DFT results

Within DFT-PBEsol, a neutral Ni vacancy (site 2 of 3) in PdNi3N in C2/m (30-atom cell, from the pure elements) is found to have an energy of formation of 0.87 eV. Within DFT (LDA), a neutral vacancy on the magnesium sublattice (V_Mg) (3-fold site) in RbMg4Sb3 in R-3m (32-atom cell, from the pure elements) (remark: doubtful: it includes the strain energy of another functional's geometry) is found to have an energy of formation of 2.49 eV. Neutral gold on the calcium site (Au_Ca) in CaLaAuSn in F-43m (32-atom cell, from the pure elements) was studied in SevenNet-0 (machine-learned potential), where its energy of formation equals 1.06 eV. Within DFT-PBEsol, neutral platinum on the aluminum site (Pt_Al) (next to 5 Al, 4 Ni and 4 Pt) in Co2PtNi2Al5 in P4mm (40-atom cell, from the pure elements) (remark: doubtful) is found to have an energy of formation of 0.75 eV. Within hybrid DFT (HSE06), a neutral Zr vacancy in ZrNbRh6 in P63/mmc (48-atom cell, from the pure elements) (remark: doubtful: it includes the strain energy of another functional's geometry) is found to have an energy of formation of 6.21 eV. A neutral In vacancy (site 2 of 3) in PdIn6 in P4/mmm (28-atom cell, Pd-rich) was studied in PET-MAD-S 1.6 (machine-learned potential), where its energy of formation equals 0.12 eV. A neutral vacancy on the aluminum sublattice (V_Al) in Zn3Al in P4/mmm (32-atom cell, Al-rich) was studied in DFT (r2SCAN) (remark: doubtful), where its energy of formation equals 0.23 eV. Within DFT (r2SCAN), a neutral S vacancy (site 3 of 3) in Cd6S5Se in R3 (24-atom cell, from the pure elements) is found to have an energy of formation of 3.21 eV. Within vdW-DF-cx, a neutral vacancy on the platinum sublattice (V_Pt) in Y2PtSi in Amm2 (24-atom cell, from the pure elements) (remark: doubtful: it includes the strain energy of another functional's geometry) is found to have an energy of formation of 2.81 eV. Within DFT (r2SCAN), a neutral Al-on-Ga antisite (site 1 of 3) in Ga3AlN4 in Fmm2 (32-atom cell, from the pure elements) is found to have an energy of formation of -1.91 eV. Neutral interstitial argon (Ar_i) in Rb2TeO4 in I4/mmm (35-atom cell, from the pure elements) was studied in hybrid DFT (HSE06) (remark: doubtful: it includes the strain energy of another functional's geometry), where its energy of formation equals 3.49 eV. Within r²SCAN+SOC, a neutral vacancy on the lutetium sublattice (V_Lu) in LuB2C in Pbam (32-atom cell, from the pure elements) (remark: doubtful: it includes the strain energy of another functional's geometry) is found to have an energy of formation of 4.11 eV. Within MACE-MPA-0 (machine-learned potential), a neutral antimony self-interstitial (Sb_i) in Zr10CrSb4As in C2 (32-atom cell, from the pure elements) is found to have an energy of formation of 2.59 eV. Within DFT (r2SCAN), neutral platinum on the aluminum site (Pt_Al) in RuPtNi2Al4 in P4/mmm (32-atom cell, from the pure elements) is found to have an energy of formation of 1.11 eV. A neutral F interstitial in CsRbHgF6 in P3m1 (27-atom cell, from the pure elements) was studied in r²SCAN+D4 (remark: doubtful: the cells may differ in a second way, such as a distortion that only some of them made, so their differences needn't come from the stated change), where its energy of formation equals 0.12 eV. Within DFT (LDA), a neutral O interstitial in B5PAs2Sb2 in Imm2 (50-atom cell, from the pure elements) (remark: doubtful: it includes the strain energy of another functional's geometry) is found to have an energy of formation of -2.33 eV. A neutral vacancy on the oxygen sublattice (V_O) (next to 1 Ag and 3 Ga) in Ag2CrGaO4 in C2/m (32-atom cell, from the pure elements) was studied in GAM (remark: doubtful: it includes the strain energy of another functional's geometry), where its energy of formation equals 3.14 eV. Within hybrid DFT (HSE06), a neutral vacancy on the iridium sublattice (V_Ir) (site 2 of 3) in Ir5In3 in Cmmm (32-atom cell, In-rich) (remark: doubtful: it includes the strain energy of another functional's geometry) is found to have an energy of formation of 0.76 eV. Within hybrid DFT (HSE06), a neutral vacancy on the zinc sublattice (V_Zn) (site 1 of 3) in Zn6S5Se in P31m (36-atom cell, from the pure elements) (remark: doubtful: it includes the strain energy of another functional's geometry) is found to have an energy of formation of 5.40 eV. Within rev-vdW-DF2, a neutral vacancy on the selenium sublattice (V_Se) (site 7 of 8) in Nb2WMoSe8 in P3m1 (36-atom cell, from the pure elements) (remark: doubtful: it includes the strain energy of another functional's geometry) is found to have an energy of formation of 2.61 eV. A neutral vacancy on the strontium sublattice (V_Sr) (next to 1 Au, 8 Sn and 5 Sr) in Sr5Au2Sn5 in C2/m (36-atom cell, from the pure elements) was studied in r²SCAN+SOC, where its energy of formation equals 2.28 eV. Within hybrid DFT (HSE06), a neutral vacancy on the hydrogen sublattice (V_H) (site 2 of 2) in orthorhombic BaH4P2O8 (60-atom cell, from the pure elements) (remark: doubtful: it includes the strain energy of another functional's geometry) is found to have an energy of formation of 3.24 eV. Within DFT (LDA), a neutral vacancy on the selenium sublattice (V_Se) (site 1 of 2) in ordered ZnSe0.75Te0.25 in Pmm2 (32-atom cell, from the pure elements) is found to have an energy of formation of 2.35 eV. Within hybrid DFT (HSE06), a neutral Sn-on-Nb antisite (site 1 of 2) in Nb4ZnSnC2 in P-6m2 (32-atom cell, from the pure elements) (remark: doubtful: it includes the strain energy of another functional's geometry) is found to have an energy of formation of 4.88 eV. Within optB88-vdW, a neutral vacancy on the zirconium sublattice (V_Zr) (site 1 of 2) in Zr4NbC5 in R-3m (30-atom cell, from the pure elements) (remark: doubtful: it includes the strain energy of another functional's geometry) is found to have an energy of formation of 8.05 eV. A neutral Co-on-Rh antisite in CaRhCoP2 in I-4m2 (25-atom cell, from the pure elements) was studied in r²SCAN+rVV10 (remark: doubtful: it includes the strain energy of another functional's geometry), where its energy of formation equals 0.40 eV. A neutral vacancy on the platinum sublattice (V_Pt) (site 1 of 4) in Pt4SSe5Te2 in P1 (24-atom cell, from the pure elements) was studied in r²SCAN+rVV10, where its energy of formation equals 2.78 eV. A neutral H interstitial in MnCoNi6 in C2/m (32-atom cell, from the pure elements) was studied in DFT (r2SCAN), where its energy of formation equals 0.19 eV. A neutral N vacancy (next to 5 Ti and 1 V) in Ti2VCN2 in I4mm (30-atom cell, from the pure elements) was studied in vdW-DF2, where its energy of formation equals 2.30 eV. Within DFT (r2SCAN), neutral palladium on the tin site (Pd_Sn) in Pd2AuSn in P4/mmm (32-atom cell, from the pure elements) is found to have an energy of formation of 0.19 eV. A neutral vacancy on the hafnium sublattice (V_Hf) in CrB-type HfPt (24-atom cell, Hf-rich) was studied in DFT (r2SCAN), where its energy of formation equals 3.96 eV. A neutral Au vacancy (next to 4 Ag and 8 Au) in Au3Ag2 in I4/mmm (25-atom cell, Ag-rich) was studied in PET-OMat-S (machine-learned potential), where its energy of formation equals 0.50 eV.